Computed values

1. Cr7 S6 Se3 Zn2 in P-31m: r²SCAN+U density 4.90 g/cm³, energy above competing phases 113 meV/atom, states at Fermi level 0.37 per eV per atom